Calculated properties

m-phase HfO₂(010) film between TiN(001) contacts, Ti atom (bonded to 5 N at 2.05 to 2.13 Å and 1 O at 2.12 Å; bonded to the added O; 2.2 Å into the electrode from the electrode's outer plane) at O on N's site (in the electrode's outer plane) in a stack by PBEsol ΔSCF on r2SCAN geometries (remark: atoms' shifts narrowly missed their lab check; one small model of the interface; the stack has a lower, rebuilt form) → titanium 2p3/2 photoelectron binding energy Eb below the Fermi level, calibrated to one experimental reference line 455.43 eV, Ti 2p BE shift vs. the mean BE inside the defect-free electrode -0.09 eV, Ti 2p ΔBE (initial-state part, ref. mean BE inside the electrode without the defect) -0.05 eV, Ti 2p CLS, final-state part (ref. electrode interior mean, no defect) -0.04 eV
amorphous In-Ga oxide (In:Ga = 1:1), O atom (bonded to 2 In and 1 Ga at 1.92 to 2.24 Å), defect-free, quenched sample 1 by HSE06 on r2SCAN geometries (remark: such values missed their lab check; a learned potential made the glass) → ¹⁷O quadrupolar coupling constant C_Q 3.99 MHz
the reaction Ti(NH2)Br* → Ti(NH)Br* + H* on N/Ti-terminated TiN(100) by rev-vdW-DF2 (remark: the barrier may be too low, as DFT didn't follow the whole path) → dTS(N-H), breaking bond 1.42 Å, magnitude of the imaginary frequency at the transition state in the rigid-slab approximation 1225 cm⁻¹, net Bader charge of the adsorbate at the transition state -0.24 e, change in forward activation energy on including zero-point energy -0.15 eV
gas-phase dissociative electron attachment e⁻ + Rh(Me-amd) → Rh⁻ + Me-amd, Me-amd: N,N'-dimethylacetamidinato by ωB97M-V//ωB97X-D3(BJ) (remark: not checked against measurements; a ground state's spin is unsure; an atom's spin-orbit lowering may be too small) → thermodynamic threshold energy at 0 K 2.01 eV